{"formula": "4H-silicon carbide", "case": "Ga_Si-Cl_C associate, 4H polytype, charge -1, spin 1/2, on the hexagonal site of C and the hexagonal site of Si, about C1 symmetry, nucleus: C with 4 Si at 1.87 to 1.90 Å, 4.38 Å from the atom with the most spin", "xc": "HSE06", "A(¹³C) principal value (smallest in magnitude) [MHz]": 22.1, "¹³C hyperfine principal value A2 (intermediate in magnitude) [MHz]": 22.1, "largest-magnitude principal component of the carbon-13 HFC tensor [MHz]": 26.2, "core polarisation term of the ¹³C isotropic HFCC [MHz]": -0.89}
{"formula": "cubic AlSc", "sg": "Pm-3m", "case": "vacancy-mediated migration of Ru, starting from Ru on Sc's site and a vacancy of Sc, whose lowest pair has Ru moved to Al's site", "xc": "RPBE on r2SCAN geometries", "remark": "not checked against measurements; the whole cell distorts, so it may depend on the cell's size; an upper bound; activation energies built on it missed their lab check", "migration barrier in all three dimensions [eV]": 1.28, "highest saddle-point energy for solute jumps, relative to the most stable solute–vacancy pair [eV]": 1.12}
{"formula": "B/La co-substituted AlN in the layered hexagonal phase, kept flat, with cation-site fractions of 8.33% and 8.33%, respectively", "case": "stress-free, one quasi-random Al40B4La4N48 cell", "xc": "r2SCAN+rVV10", "ECN(N)": 3.3, "mean interatomic distance from N to its bonded neighbors [Å]": 1.851}
{"formula": "alpha-alumina", "case": "Zr_Al-La_Al associate, charge +2, spin 1/2, about C1 symmetry, nucleus: La with 11 O at 2.13 to 3.07 Å, part of the defect, 4.13 Å from the atom with the most spin", "xc": "HSE06", "remark": "the isotropic part lacks core polarization", "¹³⁹La A-tensor principal component (smallest in magnitude) [MHz]": -3.14, "¹³⁹La A-tensor principal component (intermediate in magnitude) [MHz]": -3.75, "¹³⁹La A-tensor principal component (largest in magnitude) [MHz]": 140}
{"formula": "amorphous HfO2 on amorphous InGaZnO4", "case": "interstitial H (charge +1; 5.8 Å into the amorphous InGaZnO4 from the interface; nearest its centre are H at 0.0 Å, O at 1.0 Å and O at 1.8 Å) in a stack", "xc": "PBEsol on HSE06 geometries", "remark": "atoms' shifts narrowly missed their lab check; one small model of the interface", "change in initial-state O 1s binding energy caused by the defect at one atom 1.0 Å from its centre [eV]": 1.65, "change in initial-state O 1s binding energy caused by the defect at one atom 1.8 Å from its centre [eV]": 0.50, "change in initial-state Zn 2p binding energy caused by the defect at one atom 2.4 Å from its centre [eV]": 0.55, "change in initial-state Ga 2p binding energy caused by the defect at one atom 2.5 Å from its centre [eV]": 0.27, "defect-induced chemical shift of the indium 3d binding energy (initial state, one atom, lower-valued of 2 environments at 2.8 Å from the defect centre) [eV]": 0.43, "defect-induced In 3d BE shift without final-state effects (one atom 2.8 Å from the defect center, higher signed value of the 2 site types there) [eV]": 0.56}
{"formula": "thermal ALD of W on W(110) from WH2Cp2, then O3", "case": "doses: 10 Pa for 2 s then 100 Pa for 10 s, with 5 s purges", "xc": "a mean-field microkinetic model on optB88-vdW//rev-vdW-DF2 (worse than guessing on published processes)", "remark": "this model missed its lab check; the growth of metal is probably false, as such processes give oxides; the precursor already loosens a ligand as it lands; the model has no sink for the precursor's carbon, so any that stays limits growth; saturation is unsure, as dense layers rebuild the surface; no growth of W, with solid W17O47 favoured; that may be false, as this functional puts deposition too far uphill", "net growth per cycle (GPC) of W at 100 °C [atoms/nm²]": 0.00, "net growth per cycle (GPC) of W at 200 °C [atoms/nm²]": 0.00}
{"formula": "(110) surface of tantalum carrying 0.8 Cl per nm² on the terrace", "case": "etch step *TaCl2 + *Cl → TaCl3(g) (the Ta is an adatom, and takes Cl from the terrace), 1.23 nm² cell", "xc": "transition-state theory on rev-vdW-DF2//r2SCAN+rVV10", "remark": "not checked against measurements; a higher saddle may lie on the way; the products lie above the transition state; the saddle may be that of another motion", "log10(k/s⁻¹) for barrier crossing at 25 °C": 0.6, "log10(k/s⁻¹) for barrier crossing at 250 °C": 5.8, "log10(k/s⁻¹) for barrier crossing at 600 °C": 8.6}
{"formula": "single-layer MoS2 with an amorphous SiO2 overlayer", "case": "Si atom (bonded to 4 O at 1.57 to 1.77 Å; 3.4 Å from the defect's centre; 4.5 Å into the amorphous SiO2 from the interface) at an O vacancy (charge +2; 2.7 Å into the amorphous SiO2 from the interface) in a stack", "xc": "HSE06 ΔSCF on HSE06+D3(BJ) geometries", "remark": "atoms' shifts narrowly missed their lab check; one small model of the interface; atoms move off their sites; not converged with the cell's size; the frozen core made Si's shifts 12% too large in test molecules", "Si 2p binding energy shift relative to the average inside the defect-free amorphous SiO2 [eV]": 1.66}
{"formula": "orthorhombic TiSi2 (titanium disilicide)", "sg": "Fddd", "case": "Cr_Si", "xc": "PBEsol on r2SCAN geometries", "remark": "not checked against measurements", "dissolution energy of Cr with elemental bulk Cr and Si as reference states [eV]": 2.12}
{"formula": "NbN", "sg": "Fm-3m", "case": "in shear on (001) along [100], other stresses relaxed", "xc": "r²SCAN", "remark": "in r2SCAN the structure is unstable, or nearly so, even before it's strained", "shortest Nb–N bond length at peak stress among bonds present in the unstrained crystal [Å]": 2.2, "maximum Nb–N bond length at peak stress (bonds as defined in the unstrained crystal) [Å]": 2.22}
{"formula": "molybdenum at the coherent interface between Ir(111) and Ru(0001)", "case": "one solute atom per 0.77 nm², matched at 1:1 surface cells, rotated by 0°, Ru strained by 0.5% and 0.5%", "xc": "PBEsol", "remark": "the same calculation in r2SCAN missed its lab check; an idealized interface, with no sites tried inside the Ru; the conductor would break within itself first", "solute-induced change in the work of separation per solute atom in the Rice-Wang model, solute on the Ir side after fracture (negative = embrittling) [eV]": -0.45}
{"formula": "elementary step ZrF2(ads) + H(ads) → ZrF(ads) + HF(ads) on D023-ZrAl3(110) (Al termination)", "xc": "optB88-vdW//rev-vdW-DF2", "remark": "this method puts whole depositions too far uphill", "ΔE of reaction with adsorbates at infinite separation [eV]": 2.13}